Calculated properties

PBEsol run on Co4Si5 (space group P21/m), gold replacing cobalt (site 1 of 4), substituted fraction x = 1/16 finished: density of states within about 0.4 eV of the Fermi level = 0.312 states/eV per atom
MS0 run on Ti4CrPd3 (space group P4/mmm) finished: density of states within about 0.4 eV of the Fermi level = 1.067 states/eV per atom
r2SCAN+D3(BJ)-ATM run on ZrTi2AgN (space group P4/mmm) finished: density of states within about 0.4 eV of the Fermi level = 0.736 states/eV per atom
PBEsol run on TiW2 (space group I4/mmm) finished: density of states within about 0.4 eV of the Fermi level = 0.956 states/eV per atom
HSE06 run on W (space group Im-3m), Bi substituting for W, 1 in 32 finished: density of states within about 0.4 eV of the Fermi level = 0.344 states/eV per atom
HSE06 run on ZrAgZn2 (space group Fm-3m) finished: density of states within about 0.4 eV of the Fermi level = 0.356 states/eV per atom
PBEsol run on Mg4La5Ag (space group P4/mmm), indium replacing silver, substituted fraction x = 1/4 finished: density of states within about 0.4 eV of the Fermi level = 1.031 states/eV per atom
r2SCAN+SOC run on Mg2Cu3P (space group P63/mmc), arsenic replacing phosphorus, substituted fraction x = 1/6 finished: density of states within about 0.4 eV of the Fermi level = 0.207 states/eV per atom
vdW-DF run on Mg4YPt2 (space group P42/mnm) finished: density of states within about 0.4 eV of the Fermi level = 0.520 states/eV per atom
r²SCAN run on La2Pt4Ga3Si (space group C222), germanium replacing gallium (5-fold site), substituted fraction x = 1/9 finished: density of states within about 0.4 eV of the Fermi level = 0.492 states/eV per atom
optB88-vdW run on Zr2V3Pt (space group P63/mmc), neutral Pt-on-Zr antisite, 36-atom cell finished: density of states within about 0.4 eV of the Fermi level = 1.095 states/eV per atom
HSE06 run on Ta4Al5 (space group I4/mmm), neutral hydrogen at an interstitial site, cell size N_atoms = 27 finished: density of states within about 0.4 eV of the Fermi level = 0.312 states/eV per atom
WC run on Cu5Ag4 (space group I4/mmm) finished: density of states within about 0.4 eV of the Fermi level = 0.275 states/eV per atom
OFR2 run on La3AlO (space group Pm-3m), sulfur replacing oxygen, substituted fraction x = 1/8 finished: density of states within about 0.4 eV of the Fermi level = 0.713 states/eV per atom
HSE06 run on HfTi3C2 (space group P63/mmc) finished: density of states within about 0.4 eV of the Fermi level = 0.410 states/eV per atom
PBEsol run on Pd7Ag6 (space group R-3m) finished: density of states within about 0.4 eV of the Fermi level = 0.597 states/eV per atom
HSE12 run on Ba2LaTi2O7 (space group I4/mmm), neutral carbon at an interstitial site, cell size N_atoms = 24 finished: density of states within about 0.4 eV of the Fermi level = 0.033 states/eV per atom
HISS run on Pd3S (space group Cmcm) (remark: doubtful: the average over energy may be far from the value at the Fermi level itself, and can even change the other way) finished: density of states within about 0.4 eV of the Fermi level = 0.258 states/eV per atom
rMS-RPBEl run on In4Ga2Sb5P (space group C2) finished: density of states within about 0.4 eV of the Fermi level = 0.537 states/eV per atom
optPBE-vdW run on WSnS2Te2 (space group P1) finished: density of states within about 0.4 eV of the Fermi level = 0.390 states/eV per atom
r2SCAN+SOC run on Zr3Ti4NiSi8 (space group Pm) finished: density of states within about 0.4 eV of the Fermi level = 0.445 states/eV per atom
mBEEF run on Pt2Cu (space group C2/m), zinc replacing copper (next to 2 Cu and 10 Pt), 25% Zn-doped finished: density of states within about 0.4 eV of the Fermi level = 0.760 states/eV per atom
PBEsol run on Ba2Au4AgSi3 (space group C222), germanium replacing silicon (5-fold site), substituted fraction x = 1/9 finished: density of states within about 0.4 eV of the Fermi level = 0.393 states/eV per atom
PBEsol run on Y8Sb3Te4S (space group R-3m), W substituting for Sb, 1 in 6 finished: density of states within about 0.4 eV of the Fermi level = 0.499 states/eV per atom